Simulation summary

| Compound | Symmetry | Method | Remark | Result |
|---|---|---|---|---|
| ordered MgGe0.5Si0.5N2 | Pmn2_1 | r2SCAN | signs depend on the cell's orientation | r33^el 0.14 pm/V; r13^el 0.11 pm/V; r51^el 0.11 pm/V; r23^el -0.30 pm/V; r42^el -0.28 pm/V |
| AgMgAsO4 | I-4 | r2SCAN | signs depend on the cell's orientation | r13^el 0.24 pm/V; r51^el 0.24 pm/V; r63^el -0.31 pm/V; r41^el -0.31 pm/V |
| SrZrSi2O7 | C2 | r2SCAN | signs depend on the cell's orientation | r41^el 0.59 pm/V; r43^el -0.31 pm/V; r32^el -0.33 pm/V; r22^el 0.67 pm/V; r52^el 0.58 pm/V; r63^el 0.56 pm/V |
| CuAu-ordered InAlAs2 | P-4m2 | r²SCAN and r²SCAN+rVV10 | signs depend on the cell's orientation | r51^el 2.30 pm/V; r13^el 2.31 pm/V |